First-principles data

Crystal	System	Method	Remark	Result
TiN (100), bare	HCOOH adsorbed, 10 Pa gas pressure, 1.16 nm² cell	transition-state theory on optB88-vdW//r2SCAN+rVV10	not checked against measurements	common logarithm of the fraction of sites occupied by the intact molecule at equilibrium at 250 °C, disregarding reactions -2.6
rhombohedral antimony telluride	B at an interstitial site (Bᵢ), under the most favourable growth conditions for the dopant, Δμ_B = 0 eV relative to the elemental phase	r2SCAN+rVV10 with HSE06 band edges	an unsure finite-size correction; not converged with the cell's size; a lower state may be missing; not checked against measurements	E_form at the VBM (q = -1) 2.88 eV
amorphous In-Ga-Zn oxide (In:Ga:Zn = 5:1:6)	O atom (bonded to 1 In and 3 Zn; 2.65 Å from the defect) at an O vacancy (charge +2; the missing O was bonded to 1 In and 3 Zn; nearest metals Zn at 1.8 Å, Zn at 2.4 Å, Zn at 2.5 Å, Zn at 2.9 Å and In at 3.2 Å)	DFT (r2SCAN)	such values missed their lab check; a learned potential made the glass	oxygen-17 quadrupolar coupling C_Q 0.51 MHz; EFG tensor asymmetry 0.78
decomposition of adsorbed Al(CH₃)₂ to adsorbed Al(CH₃) and adsorbed CH₃ on the Ru(10-15) surface	-	harmonic transition-state theory on optB88-vdW//rev-vdW-DF2	the same calculation in rev-vdW-DF2 missed its lab check on barriers	log10 of the forward rate coefficient in s⁻¹ at 200 °C 12.6; log10 of the forward rate coefficient in s⁻¹ at 300 °C 12.7; log10 of the forward rate coefficient in s⁻¹ at 400 °C 12.7; 300 °C reverse rate constant per site at unit coverages, log10(k/s⁻¹) 7.1